transition-state theory on ωB97M-V//r²SCAN+rVV10 run on amorphous HfO2 with 6.7 OH per nm², (cyclopentadienyl)tris(dimethylamido)hafnium adsorbed, 1.19 nm² cell (remark: not checked against measurements; includes a rearrangement of the surface; one patch of a glass that a learned potential made) finished: Arrhenius activation energy of molecular desorption (250 °C) = 1.78 eV, log10 of the rate constant of molecular desorption in s⁻¹ (150 °C) = 2.4, log10 of the rate constant of molecular desorption in s⁻¹ (250 °C) = 6.4, log10 of the rate constant of molecular desorption in s⁻¹ (350 °C) = 9.2, log10 of the rate constant of molecular desorption in s⁻¹ (450 °C) = 11.1
transition-state theory on r²SCAN+rVV10 run on amorphous Al2O3 surface bearing 7.2 OH groups per nm², MoCl5 adsorbed on a full inhibitor layer of trichloro(propyl)silane (bound by Si(nPr)Cl3 + H* → SiC3H7Cl2* + HCl; 2.7 per nm²), 1.11 nm² supercell (remark: not checked against measurements; one patch of a glass that a learned potential made; the slab has a lower form; with estimated vibrations) finished: Arrhenius activation energy of molecular desorption (400 °C) = 0.68 eV, log10 of the prefactor of molecular desorption in s⁻¹ (400 °C) = 16.5, log10 of the rate constant of molecular desorption in s⁻¹ (250 °C) = 9.9, log10 of the rate constant of molecular desorption in s⁻¹ (400 °C) = 11.4, log10 of the rate constant of molecular desorption in s⁻¹ (550 °C) = 12.3
transition-state theory on optB88-vdW//r²SCAN+rVV10 run on W(110) (clean surface), 1,3-dimethylimidazol-2-ylidene adsorbed, 1.13 nm² supercell (remark: not checked against measurements) finished: Arrhenius activation energy of molecular desorption (250 °C) = 3.41 eV, log10 of the rate constant of molecular desorption in s⁻¹ (150 °C) = -21.2, log10 of the rate constant of molecular desorption in s⁻¹ (250 °C) = -13.4, log10 of the rate constant of molecular desorption in s⁻¹ (350 °C) = -8.2, log10 of the rate constant of molecular desorption in s⁻¹ (450 °C) = -4.4
transition-state theory on HSE06-D3(BJ)//r²SCAN+rVV10 run on amorphous Si3N4 with 4.3 NH2 and 4.3 NH per nm², carrying the product of RuO4 → RuO4* (with new covalent bonds), H2 adsorbed, 1.16 nm² supercell (remark: not checked against measurements; one patch of a glass that a learned potential made; the precursor's own reaction is doubtful; the slab has a lower form) finished: Arrhenius activation energy of molecular desorption (250 °C) = 0.01 eV, log10 of the rate constant of molecular desorption in s⁻¹ (150 °C) = 12.8, log10 of the rate constant of molecular desorption in s⁻¹ (250 °C) = 12.8, log10 of the rate constant of molecular desorption in s⁻¹ (350 °C) = 12.8, log10 of the rate constant of molecular desorption in s⁻¹ (450 °C) = 12.8
transition-state theory on rev-vdW-DF2//r²SCAN+rVV10 run on amorphous Ta2O5 with 4.7 OH per nm², tris(acetylacetonato)ruthenium adsorbed, 1.27 nm² cell (remark: not checked against measurements; crowded by its periodic images; one patch of a glass that a learned potential made; the slab has a lower form) finished: Arrhenius activation energy of molecular desorption (250 °C) = 1.58 eV, log10 of the rate constant of molecular desorption in s⁻¹ (150 °C) = 2.9, log10 of the rate constant of molecular desorption in s⁻¹ (250 °C) = 6.5, log10 of the rate constant of molecular desorption in s⁻¹ (350 °C) = 8.9, log10 of the rate constant of molecular desorption in s⁻¹ (450 °C) = 10.6
transition-state theory on r²SCAN+rVV10 run on bare Mo(110), tetrakis(dimethylamido)molybdenum adsorbed on a full inhibitor layer of aniline (bound by aniline → C6H6N* + ½ H2; 2.6 per nm²), 1.54 nm² cell (remark: not checked against measurements; with estimated vibrations) finished: Arrhenius activation energy of molecular desorption (250 °C) = 0.65 eV, log10 of the prefactor of molecular desorption in s⁻¹ (250 °C) = 18.6, log10 of the rate constant of molecular desorption in s⁻¹ (150 °C) = 10.9, log10 of the rate constant of molecular desorption in s⁻¹ (250 °C) = 12.4
transition-state theory on optB88-vdW//r²SCAN+rVV10 run on amorphous WO3 with 4.1 × 10¹⁴ OH/cm² (model of W native oxide), tricarbonyl(trimethylenemethane)ruthenium adsorbed on a full inhibitor layer of acetic acid (bound by AcOH + OH* → C2H3O2* + H2O; 3.4 per nm²), 1.46 nm² supercell (remark: not checked against measurements; one patch of a glass that a learned potential made; with estimated vibrations) finished: Arrhenius activation energy of molecular desorption (250 °C) = 0.74 eV, log10 of the rate constant of molecular desorption in s⁻¹ (150 °C) = 8.7, log10 of the rate constant of molecular desorption in s⁻¹ (250 °C) = 10.4, log10 of the rate constant of molecular desorption in s⁻¹ (350 °C) = 11.5
transition-state theory on rev-vdW-DF2//r²SCAN+rVV10 run on TiN (100), bare, tricarbonyl(2,3-dimethylbutadiene)ruthenium adsorbed, 1.16 nm² supercell (remark: not checked against measurements) finished: Arrhenius activation energy of molecular desorption (250 °C) = 1.22 eV, log10 of the rate constant of molecular desorption in s⁻¹ (150 °C) = 5.9, log10 of the rate constant of molecular desorption in s⁻¹ (250 °C) = 8.7, log10 of the rate constant of molecular desorption in s⁻¹ (350 °C) = 10.6, log10 of the rate constant of molecular desorption in s⁻¹ (450 °C) = 11.9
transition-state theory on optB88-vdW//r²SCAN+rVV10 run on Ru(0001) (clean surface), RuO4 adsorbed on a full inhibitor layer of trimethylamine (bound by NMe3 → C3H8N* + ½ H2; 3.2 per nm²), 1.57 nm² supercell (remark: not checked against measurements; with estimated vibrations) finished: Arrhenius activation energy of molecular desorption (250 °C) = 3.88 eV, log10 of the rate constant of molecular desorption in s⁻¹ (150 °C) = -28.6, log10 of the rate constant of molecular desorption in s⁻¹ (250 °C) = -19.7, log10 of the rate constant of molecular desorption in s⁻¹ (350 °C) = -13.7
transition-state theory on r²SCAN+rVV10 run on methylated a-SiO2 slab modeling SiOCH, bearing 2.8 Si-CH3 groups and 1.4 OH groups per nm², TiI4 adsorbed, 1.45 nm² supercell (remark: not checked against measurements; one patch of a glass that a learned potential made; the slab may have a lower form) finished: Arrhenius activation energy of molecular desorption (250 °C) = 0.48 eV, log10 of the prefactor of molecular desorption in s⁻¹ (250 °C) = 17.3, log10 of the rate constant of molecular desorption in s⁻¹ (150 °C) = 11.5, log10 of the rate constant of molecular desorption in s⁻¹ (250 °C) = 12.6
transition-state theory on HSE06-D3(BJ)//r²SCAN+rVV10 run on a-MoO3 surface (4.1 OH nm⁻²) representing the native oxide of molybdenum, MoCl5 adsorbed on a full inhibitor layer of aniline (bound by aniline + OH* → C6H6N* + H2O; 2.7 per nm²), less one molecule per cell,, 1.46 nm² supercell (remark: not checked against measurements; one patch of a glass that a learned potential made; with estimated vibrations) finished: Arrhenius activation energy of molecular desorption (400 °C) = 1.74 eV, log10 of the rate constant of molecular desorption in s⁻¹ (250 °C) = 0.6, log10 of the rate constant of molecular desorption in s⁻¹ (400 °C) = 4.4, log10 of the rate constant of molecular desorption in s⁻¹ (550 °C) = 6.7
transition-state theory on optB88-vdW//r²SCAN+rVV10 run on Co(0001) (clean surface), MoO2Cl2 adsorbed on a full inhibitor layer of ethanol (bound by EtOH → C2H5O* + ½ H2; 5.4 per nm²), less one molecule per cell,, 1.47 nm² supercell (remark: not checked against measurements; the reference layer relaxed to a lower form; with estimated vibrations) finished: Arrhenius activation energy of molecular desorption (400 °C) = 1.92 eV, log10 of the rate constant of molecular desorption in s⁻¹ (250 °C) = -1.3, log10 of the rate constant of molecular desorption in s⁻¹ (400 °C) = 2.9, log10 of the rate constant of molecular desorption in s⁻¹ (550 °C) = 5.4
transition-state theory on r²SCAN+rVV10 run on bare Pt(111), bis(cyclopentadienyl)dimethylhafnium adsorbed, 1.07 nm² cell (remark: a lower, reacted state exists; its electronic state is in doubt) finished: Arrhenius activation energy of molecular desorption (250 °C) = 2.06 eV, log10 of the prefactor of molecular desorption in s⁻¹ (250 °C) = 19.7, log10 of the rate constant of molecular desorption in s⁻¹ (150 °C) = -4.8, log10 of the rate constant of molecular desorption in s⁻¹ (250 °C) = -0.1, log10 of the rate constant of molecular desorption in s⁻¹ (350 °C) = 3.0, log10 of the rate constant of molecular desorption in s⁻¹ (450 °C) = 5.3
transition-state theory on ωB97M-V//r²SCAN+rVV10 run on Si(100)-(2×1), with one H on each dimer atom, HfCl4 adsorbed on a full inhibitor layer of butylphosphonic acid (bound by BuPO3H2 + H* → PC4H10O3* + H2; 5.1 per nm²), 1.18 nm² cell (remark: not checked against measurements; with estimated vibrations) finished: Arrhenius activation energy of molecular desorption (250 °C) = 0.50 eV, log10 of the rate constant of molecular desorption in s⁻¹ (150 °C) = 10.4, log10 of the rate constant of molecular desorption in s⁻¹ (250 °C) = 11.6, log10 of the rate constant of molecular desorption in s⁻¹ (350 °C) = 12.4